[HSE06 on r2SCAN geometries] In2O3 (Ia-3) at a substitutional Se doping level of 1.9×10²¹/cm³ (4.17% of O positions), periodically repeated neutral dopants, lattice constants fixed at the undoped r2SCAN values, no SOC (remark: not checked against measurements): calculated mean energy of the second-lowest Se p level in the gap (above the valence band edge) = 0.89 eV, calculated bottom of the second-lowest Se p level in the gap (above the valence band edge) = 0.88 eV, calculated top of the second-lowest Se p level in the gap (above the valence band edge) = 0.90 eV, filling of the second-lowest Se p level in the gap = 100 %, share on Se of the second-lowest Se p level in the gap = 34 %
[r2SCAN molecular dynamics] rearranged form of fluorinated β-Ga2O3(010), with terminal F and bridging F, recoil ejection of F from the surface, velocity given to the outermost F atom at 25° from the outward normal, random unshadowed azimuth, 1 F-Ga bond to the surface, 1.37 nm² cell, T = 0 K (remark: not checked against measurements): recoil energy threshold = 5.91 eV, threshold recoil energy divided by the unrelaxed removal energy = 1.15
[DFT-r2SCAN] amorphous In-Ga-O with In:Ga = 1:1, O atom (bonded to 1 In and 2 Ga at 1.86 to 2.20 Å), pristine, quenched model 8 (remark: such values missed their lab check; a learned potential made the glass): nuclear quadrupole coupling constant C_Q of ¹⁷O = 4.49 MHz, EFG asymmetry parameter η = 0.29
[DFT-r2SCAN] Zn-site-doped ZnO (P63mc, [V]/([V]+[Zn]) = 6.25%, N_V = 2.6×10²¹ cm⁻³), periodically repeated neutral dopants, lattice constants fixed at the undoped r2SCAN values, no SOC (remark: not checked against measurements; one dopant per cell can't show mixed charge states): ratio of free-electron concentration to dopant concentration = 1
[transition-state theory on HSE06-D3(BJ)//r2SCAN+rVV10 with a ωB97M-V cluster correction] Si(111) with a monolayer of H (one on each outermost Si atom), etch step (*Si)3Si(OCH3) + H2O(g) → (*Si)2Si(OCH3)(OH) + *SiH (H2O breaking the Si-Si back bond), 1.15 nm² slab model (remark: r2SCAN+rVV10 missed its lab check on barriers): log₁₀ of the barrier-crossing rate (s⁻¹ per free site) from the gas phase at 25 °C and 1 Torr = -26.3, log₁₀ of the barrier-crossing rate (s⁻¹ per free site) from the gas phase at 250 °C and 1 Torr = -14.0, log₁₀ of the barrier-crossing rate (s⁻¹ per free site) from the gas phase at 600 °C and 1 Torr = -7.3, log₁₀[k(25 °C)/s⁻¹] for reaction from the adsorbed complex = -20.8, log₁₀[k(250 °C)/s⁻¹] for reaction from the adsorbed complex = -7.1
[DFT-r2SCAN] gold dialuminide (Fm-3m), Zn dopant on an Al site: partial charge on zinc from Bader analysis = 0.39 e, magnetic moment on the Zn atom = 0 Bohr magnetons, defect relaxation volume = 0.3 Å3, d_min(Zn-Au) = 2.64 Å, d_min(Zn-Al) = 2.98 Å
[BEEF-vdW on rev-vdW-DF2 geometries] unmodified tantalum (110), ordered monolayer of the carboxylic acid C12H24O3 (R-COOH → RCOO* + ½ H2, R = 11-hydroxyundecyl), grafting density 3.72 molecules/nm², 2 per simulation cell (remark: this kind of calculation missed its lab check; such changes were mostly too negative; a carboxylate has bent over, and binds through its carbon too): work function change upon coating = -0.98 eV
[HSE06 on r2SCAN geometries] amorphous Ga-Zn oxide (Ga:Zn = 1:1), Ga atom (with a share of the trapped electrons; neighbours O at 1.83, 1.90 and 1.91 Å; nearest metal Ga at 2.43 Å; 1.72 Å from the defect) at an O vacancy (charge 0; the missing O was bonded to 2 Ga and 1 Zn; nearest metals Ga at 1.2 Å, Ga at 1.7 Å, Zn at 2.7 Å, Ga at 3.1 Å and Zn at 3.3 Å) (remark: such values missed their lab check; a learned potential made the glass): ⁷¹Ga C_Q = 18.1 MHz, EFG asymmetry parameter η = 0.84
[optB88-vdW//rev-vdW-DF2] the reaction Si2H6* → 2 SiH3* on Co/Si-terminated CoSi(100) precovered with 3.4 CO per nm², 1.17 nm² cell (remark: not checked against measurements; it may split as it lands): reaction energy for separately adsorbed reactants and products = -0.26 eV
[PBEsol ΔSCF on r2SCAN+rVV10 geometries] Ru(0001) (clean surface), C atom (bonded to H and 2 C, and to Ru of the surface; one of 4 alike) of intact adsorbed HfCp2Cl2, surface coverage 0.99 nm⁻² (remark: not checked against measurements; partly dissociated, with a bond stretched by over 18%): core-level C 1s binding-energy shift (relative to C bonded to H, 2 C and Hf in gaseous HfCp2Cl2, after adding the adsorbate-free surface's work function) = -1.16 eV
[HSE06 ΔSCF on r2SCAN+rVV10 geometries] bare bixbyite Y2O3(111), C atom (in C2H5S; bonded to 3 H and C) of reacted EtSH (split into C2H5S (on Y) and H (on O)), coverage 0.52 per nm² (remark: its lab check passed, but had no case like this; other products may be lower): binding energy Eb of the carbon 1s level with respect to the vacuum level of the surface without adsorbates (calibrated to one measured line) = 289.80 eV
[DFT-HSE06] diamond (carbon), Zn interstitial defect (remark: a lower state may be missing; this method missed its lab check): highest stable defect charge state = 2 e, lowest charge state that is stable = -2 e